Task: estimate the GFN1-xTB (tight binding) result for hexagonal Ge3C in P63mc.
Answer: bulk modulus 95 GPa